First-principles data

## wurtzite ZnO [P63mc], P on O's site
HSE06 results
displacement of the P atom from the lattice site (charge +5): 1.80 Å
displacement of the P atom from the lattice site (charge +3): 2.30 Å